Calculations on a neutral missing indium atom (v(In)) in tetragonal Au₅GeIn (P4/mmm) (28-atom cell, from the pure elements) with PET-OMat-S (machine-learned potential) yield a formation energy of 0.84 eV.
Calculations on a neutral Cu vacancy in Sr3Au4Cu2 (C2/m) (27-atom cell, from the pure elements) with DFT (LDA) (remark: doubtful: it includes the strain energy of another functional's geometry) yield a formation energy of 0.30 eV.
Calculations on a neutral Ga-on-Fe antisite (site 4 of 4) in Hf3Fe8Ga (Cm) (36-atom cell, from the pure elements) with DFT-PBEsol yield a formation energy of -0.14 eV.
With DFT (LDA), we obtain for neutral interstitial oxygen (Oᵢ) in triclinic I₁₀RuY₆ (P-1) (34-atom cell, from the pure elements) (remark: doubtful: it includes the strain energy of another functional's geometry) a formation energy of -5.52 eV.